Calculated properties

At the ωB97M-V//r2SCAN+rVV10 level, C2H4 on the α-cristobalite SiO2(101) facet with 4.9 F atoms per nm² (molecular adsorption, coverage 0.61 nm⁻²) (remark: not checked against measurements) shows a binding energy to the surface (negative if bound) of -0.26 eV.
According to RPBE-D3//r2SCAN+rVV10, SiH(NMe2)3 adsorbed on fluorinated β-Ga2O3(010), with 2.9 terminal F and 8.7 bridging F per nm² (coverage 0.73 per nm², intact) (remark: not checked against measurements; the surface is metastable, as it has a lower form) has a binding energy to the surface (negative if bound) of -2.20 eV.